DFT results

Formula	Space group	Case	Theory	Remark	Result
slab model of the orthorhombic Pca21 HfO$_{2}$ (001) surface (free-standing, 6 cation layers)	-	polar axis c, 1×2 cell, with 2 × (OH⁻ added on the positive face and H⁺ added on the negative face), doped with 1 Al for Hf and 1 interstitial H per 52 Å² cell, dopants in the outermost cation layer at the polarization's positive face	PBEsol on r2SCAN+rVV10 geometries	not checked against measurements; sensitive to the arrangement of H	change in vacuum-level offset upon doping (positive-polarization face minus negative-polarization face) -0.28 eV
2H-aluminium nitride	-	Al$_\text{N}$, charge 0, spin 1, about C3v symmetry, nucleus: N with 4 Al at 1.86 to 1.92 Å, 3.4 Å from the atom with the most spin, mean of 3 alike	r2SCAN on HSE06 geometries	-	¹⁴N quadrupole coupling constant e²qQ/h -0.50 MHz; atomic spin population (Voronoi partitioning) 0.019 electrons
amorphous In-Zn oxide (In:Zn = 1:1)	-	Zn atom (bonded to 4 O and 1 H; to 4 O without the defect; 1.93 Å from the defect) at an O vacancy holding one H (charge +1; as H on metal; the missing O was bonded to 1 In and 3 Zn; nearest metals Zn at 1.9 Å, In at 1.9 Å, Zn at 2.1 Å, Zn at 2.6 Å and Zn at 3.3 Å)	DFT (r2SCAN)	not checked against measurements; a learned potential made the glass; without the cell's charged background, about 0.2 eV higher per unit of positive charge; with the core hole its sign may differ	initial-state Zn 1s core-level shift (CLS) from the mean Zn binding energy in the defect-free film 0.57 eV; defect-induced initial-state shift in the Zn 1s binding energy of the same atom 0.68 eV
α-In$_{2}$Se$_{3}$ homobilayer (both tetrahedrally coordinated sides at the outer surfaces) switching from AbBcA BaCcB to AbBcA CbAaC by interlayer sliding	-	under +4% biaxial strain, stacking listed bottom to top, anions in uppercase	DFT (LDA)	not checked against measurements	lattice constant set equal to that of the correspondingly strained monolayer 4.141 Å; C$_{11}$ (2D, monolayer) 54.8 N/m; C$_{12}$ (2D, monolayer) 19.8 N/m
single gas-phase pair of neutral Al and As atoms	-	lowest electronic state found, relative to the separated-atom limit	scalar-relativistic CCSD(T)	not checked against measurements	potential energy of interaction with the atoms 0.5 Å apart 863.3 eV; potential energy of interaction with the atoms 0.6 Å apart 501.2 eV; potential energy of interaction with the atoms 0.7 Å apart 288.4 eV; potential energy of interaction with the atoms 0.8 Å apart 170.9 eV; potential energy of interaction with the atoms 0.9 Å apart 106.1 eV; potential energy of interaction with the atoms 1 Å apart 68.71 eV
slab model of the orthorhombic Pca21 HfO$_{2}$ (100) surface (free-standing, 5 cation layers)	-	polar c axis, bare surfaces	r2SCAN+rVV10	the same calculation in HSE06 missed its lab check; the k-mesh can miss a band edge	ionization energy from the bulk VBM averaged over both surfaces 8.02 eV
P42/nmc Hf$_{0.5}$Zr$_{0.5}$O$_{2}$ containing 3.12 cation% La, 3.12 cation% Y and compensating vacancies on 1.56% of O sites	-	relaxed lattice parameters and positions (zero stress), one Hf$_{15}$Zr$_{15}$LaYO$_{63}$ SQS, no configurational averaging	r2SCAN+rVV10	not checked against measurements; the tetragonal cell is distorted, and is tetragonal only on average	pseudocubic short-axis length 5.106 Å; intermediate edge length of the pseudocubic cell 5.106 Å; length of the longest pseudocubic cell edge 5.189 Å
fourth transition state in the aqueous cleavage of the Si-N bond of Si(NH2)2(OH)-N(SiH3)2 (a cluster model of silicon nitride) by HF	-	3 further explicit waters, etchant at 1 mol/L, associative path; at this point: H transfer	B3LYP-D4/C-PCM	-	internuclear distance of the scissile Si–N bond to the leaving group 1.950 Å; imag. freq. (abs. value) 353 1/cm
(2×1)-reconstructed Si(100) surface with each dimer capped by one OH and one H and all OH on the same side of the row	-	band of the rock of CH2 bonded to C and N (mixed with the rock of CH3 bonded to C; the lower in wavenumber of 2 such; 3 modes per cell) at the reacting site after the step O-H* + Hf(NEtMe)4 → O-Hf(NEtMe)3* + HNEtMe, 1.2 nm² surface cell	rev-vdW-DF2	the product may have lower forms	intensity-weighted harmonic frequency ΣI_iω_i/ΣI_i 776 1/cm
dissociation of adsorbed NCCN into 2 adsorbed CN on Rh(211)	-	-	r2SCAN+rVV10//rev-vdW-DF2	not checked against measurements; the slab's lower magnetic state isn't used	reaction energy at infinite separation of the adsorbed species -1.99 eV
InGaZnO$_{4}$ with an amorphous structure	-	O atom (neighbours Ga at 1.87 Å (which has 4 O), Ga at 2.02 Å (5 O), In at 2.27 Å (6 O), In at 2.45 Å (6 O)), defect-free, melt-quenched sample 4, broadened by 1 eV, energy scale aligned to the experimental peak of ZnO	LAK with a full core hole on r2SCAN geometries	not checked against measurements; a learned potential made the glass	O K-edge absorption cross section at the 1st of 2 peaks 1.23 Mb; X-ray absorption cross-section σ at the 2nd of 2 O K-edge peaks 0.73 Mb
gaseous HCOOH	-	10 Pa in 100 Pa of N2	unimolecular rate theory on ωB97M(2)//PBE0-D3(BJ)	the same calculation in ωB97M-V missed its lab check on main-group rates	log10 of the total unimolecular decomposition rate constant in s⁻¹ at 100 °C, one-step channels -26.4; log10 of the total unimolecular decomposition rate constant in s⁻¹ at 200 °C, one-step channels -18.3; log10 of the total unimolecular decomposition rate constant in s⁻¹ at 300 °C, one-step channels -13.0; log10 of the total unimolecular decomposition rate constant in s⁻¹ at 400 °C, one-step channels -9.3; T$_{dec}$ (total one-step unimolecular decomposition rate = 0.01 s⁻¹) 765 °C
wurtzite GaN with Dy on 8.33% of the cation sites	-	stress-free, one quasi-random Ga44Dy4N48 cell	r2SCAN+rVV10	-	average Bader charge of Ga 1.65 e; average Bader charge of Dy 1.91 e; average Bader charge of N -1.68 e
an isolated pair of neutral Be and Tl atoms	-	lowest electronic state found, relative to the separate atoms	scalar-relativistic r2SCAN	not checked against measurements; lacks spin-orbit coupling, which matters here	potential energy of interaction with the atoms 2.2 Å apart -0.472 eV; potential energy of interaction with the atoms 2.4 Å apart -0.726 eV
amorphous Ga-Zn-O with Ga:Zn = 5:1	-	O atom (bonded to 1 Ga and 2 Zn; to 2 Ga and 2 Zn without the defect; 2.67 Å from the defect) at an O vacancy holding two H (charge +2; as one H on metal and a hydroxyl; the missing O was bonded to 2 Ga and 2 Zn; nearest metals Ga at 1.8 Å, Zn at 2.2 Å, Ga at 2.3 Å, Zn at 2.5 Å and Ga at 3.2 Å)	LAK on r2SCAN geometries	such values missed their lab check; a learned potential made the glass	¹⁷O NMR quadrupolar coupling parameter C_Q -4.13 MHz
amorphous In-Ga-O with In:Ga = 3:1	-	Ga atom (bonded to 4 O; to 5 O without the defect; 2.50 Å from the defect) at an O vacancy holding one H (charge -1; as H on metal; the missing O was bonded to 2 In and 2 Ga; nearest metals Ga at 2.0 Å, In at 2.2 Å, In at 2.4 Å, Ga at 2.5 Å and Ga at 3.3 Å)	LAK on r2SCAN geometries	such values missed their lab check; a learned potential made the glass; it may ionize in a larger cell; metals trap two of the electrons, and in HSE06 such forms are almost never as stable as charge +1; includes a lasting rearrangement of the glass	⁷¹Ga quadrupolar coupling constant C_Q -12.1 MHz
breaking of the In-O bond in a cluster model of In$_{2}$O$_{3}$, In(OH)$_{2}$(H$_{2}$O)-OIn(OH)$_{2}$(H$_{2}$O), on reaction with H$_{3}$PO$_{4}$ in the aqueous phase	-	3 added explicit waters, c(etchant) = 1 mol/L, via initial addition of the new group to the metal	r2SCAN-D4/SMD//B3LYP-D4	this method missed its lab check; in ωB97M-V/SMD it lies below a neighboring minimum, so is no barrier from that side; includes the metal's uptake of water; the metal may hold too few waters; forms with a further bridge, which can be much lower, were left out	Gibbs free energy change from the isolated reactants to the second transition state (hydrogen transfer) at 25 °C -99.9 kJ mol⁻¹
amorphous SiO$_{2}$ surface with an OH density of 4.1 nm⁻²	-	reaction O-[C3H9Si]* + WCl5 → O-WCl4* + [C3H9Si]Cl at a full inhibitor layer of (dimethylamino)trimethylsilane (bound by SiMe3(NMe2) + H* → SiC3H9* + C2H7N; 2.8 per nm²), 1.45 nm² supercell, gas pressure 10 Pa	transition-state theory on optB88-vdW//r2SCAN+rVV10	not checked against measurements; one patch of a glass that a learned potential made; the slab has a lower form; with estimated vibrations	log10 of net reaction events per site per second at 250 °C, disregarding competing reactions -12.2; log10 of net reaction events per site per second at 400 °C, disregarding competing reactions -9.6; log10 of net reaction events per site per second at 550 °C, disregarding competing reactions -7.8
tetragonal ZrO$_{2}$:Ti (P42/nmc, Ti at 6.25% of cations)	-	+1% biaxial strain relative to the polar phase's (111) plane, lowest-energy orientation for this phase, one Zr$_{30}$Ti$_{2}$O$_{64}$ SQS cell	HSE06 on r2SCAN+rVV10 geometries	not checked against measurements	highest occupied electronic level measured from that of the polar Pca2_1 film, with energies lined up at the anions -0.15 eV; conduction band minimum relative to that of the polar Pca21 film (aligned at the anions) 0.26 eV
gas-phase reaction Ir(MeCp)(chd) → IrH(chd) + cyclo[C(CH2)CHCHCHCH]	-	chd: 1,3-cyclohexadiene	transition-state theory on ωB97M(2)//PBE0-D3(BJ) with Lindemann falloff	the same calculation in ωB97M-V missed its lab check on main-group rates; the saddle lies below the separated products; a bond opens before this saddle, over an unknown barrier	log10 of the upper limit to the rate constant in s⁻¹ at 300 °C in 100 Pa of N$_{2}$ -16.9
SiHOH* dissociation into OH* and SiH* on Ru(10$\bar{1}$5)	-	-	optB88-vdW//rev-vdW-DF2	not checked against measurements	reaction energy at infinite separation of the adsorbed species -0.67 eV
AlMe3 adsorbed on fluorinated wurtzite ZnO(10-10), with 11.9 F per nm²	-	non-dissociative adsorption, θ = 0.75 nm⁻²	r2SCAN+rVV10	the surface is metastable, as it has a lower form; a bond of the surface opens	length of the shortest adsorbate-to-surface C-Zn bond 1.99 Å; length of the shortest adsorbate-to-surface Al-F bond 1.78 Å; maximum adsorption-induced Al–C bond length change 0.297 Å
hydroxylated MgO(111), with 13.1 bridging OH per nm²	-	O atom (in HMgO; bonded to H and Mg) of the adsorbed product of the step O-Mg(C5H5)* + H2O → O-Mg(OH)* + CpH (earlier: MgCp2 binds at O-H and loses Cp as CpH), coverage 1.09 per nm²	r2SCAN+rVV10	the product may have lower forms	oxygen–hydrogen bond length 0.95 Å; oxygen–magnesium bond length 1.84 Å; vertical distance above the highest heavy atom of the adsorbate-free surface 2.8 Å
amorphous SiO$_{2}$ with one OH group per six Si atoms (Si$_{36}$O$_{75}$H$_{6}$ model)	-	reaction Si-OH + HF → Si-F + H2O of one molecule with one Si-OH bond, at one 1.62 Å bond selected for a low transition-state energy, attacked Si coordinated by 4 O, leaving O by 1 H and 1 Si, Si–O–H angle 118°	PBE0-D3(BJ) on r2SCAN+rVV10 geometries	not checked against measurements; the glass is a bond-switching model	reactant complex energy with respect to the isolated molecule and the empty glass -0.50 eV
an O vacancy near the interface of amorphous Al2O3 on amorphous InGa3Zn2O8	-	0.4 Å into the amorphous Al2O3 from interface 2, total charge +2, reaction: H in the O vacancy + H on a nearby anion → the vacancy + H2	HISS	one path at one site in one model; the H2 is bound to the site; an end point may not be fully relaxed; more than one step, with one saddle converged; the path dips below its start; the reactants have a lower arrangement; not checked against measurements	activation barrier in the forward direction 0.56 eV
ZnO (hexagonal, P63mc) with 6.25% Br occupancy on the O site (2.6×10²¹ cm⁻³)	-	neutral dopants arranged periodically, fixed undoped r2SCAN cell, without spin-orbit interaction	TASK on r2SCAN geometries	the same calculation in HSE06 missed its lab check	calculated Δ(E$_{C}$ − E$_{V}$) on doping for the host-like band edges -0.158 eV
moly disilicide (MoSi$_{2}$)	No. 139	Ni impurity, Δμ$_{i}$ ≤ 0 and vacancy E$_{f}$ ≥ 0 as the only bounds on the rich limits, no limits from other compounds	RPBE on r2SCAN geometries	the same calculation in r2SCAN missed its lab check; may not be converged with the cell's size; this route is in doubt	activation energy for Mo-vacancy-mediated diffusion at equilibrium under Mo-rich conditions, referenced to the most stable site 10.35 eV; equilibrium activation energy for diffusion by the Si vacancy mechanism, relative to its most stable site (Mo-rich limit) 2.21 eV; equilibrium activation energy for diffusion by the Mo vacancy mechanism, relative to its most stable site (Si-rich limit) 7.67 eV; activation energy for Si-vacancy-mediated diffusion at equilibrium under Si-rich conditions, referenced to the most stable site 3.67 eV
bare monoclinic ZrO2(-111)	-	surface O atom (bonded to 2 Zr, and to Mo of the adsorbate; 0.2 Å above the adsorbate-free surface's top heavy atom) beside the adsorbed product of the step MoO2Cl2 → MoO2Cl* + Cl*, coverage 0.75 per nm²	r2SCAN ΔSCF on r2SCAN+rVV10 geometries	its lab check passed, but had no case like this; the product may have lower forms	O 1s core ionization energy (relative to the vacuum level of the surface with no adsorbate, calibrated using one experimental peak) 536.19 eV; O 1s core-level shift with respect to the substrate line 1.05 eV; O 1s core-level shift excluding final-state screening, relative to the same line of the substrate 1.17 eV; O 1s XPS shift due to final-state effects, measured from the substrate's own peak -0.12 eV
an NbOI2-type monolayer of NbOBr2	-	at -2% strain along the metal-oxygen chain axis with the other axis held, relaxed from a polar start	DFT (r2SCAN)	the same calculation in r2SCAN+rVV10 missed its lab check; it has no polar well	polar displacement of the metals along the metal-oxygen chain axis 0.016 Å
the gas-phase dissociation SiHMe → SiH + CH3	-	-	B2GP-PLYP-D3(BJ)//ωB97X-D3(BJ)	not checked against measurements	BDE at 0 K 3.03 eV
transition state for the gas-phase ligand-exchange reaction ZrCl$_{4}$ + SiH(CH$_{3}$)$_{3}$ → ZrHCl$_{3}$ + SiCl(CH$_{3}$)$_{3}$	-	singlet pathway	ωB97X-D3(BJ)	-	r_Zr–Cl (breaking bond) 2.51 Å; order of the breaking zirconium-chlorine bond from Mayer analysis 0.62; r_Si–H (breaking bond) 1.76 Å; order of the breaking silicon-hydrogen bond from Mayer analysis 0.35; Zr-H distance (forming bond) 1.88 Å; Mayer bond order (MBO) of the Zr–H bond being formed 0.56
gas-phase reaction between Ga(C$_{2}$H$_{5}$)$_{3}$ and OH yielding Ga(CH$_{3}$CH)(C$_{2}$H$_{5}$)$_{2}$ and H$_{2}$O by abstraction	-	-	ωB97M-V//ωB97X-D3(BJ)	-	heat of reaction ΔH at 298 K -98.5 kJ mol⁻¹; Gibbs free energy change for the reaction at 100 °C and 1 bar -104.6 kJ mol⁻¹; Gibbs free energy change for the reaction at 200 °C and 1 bar -106.3 kJ mol⁻¹; Gibbs free energy change for the reaction at 300 °C and 1 bar -108.1 kJ mol⁻¹; Gibbs free energy change for the reaction at 400 °C and 1 bar -109.9 kJ mol⁻¹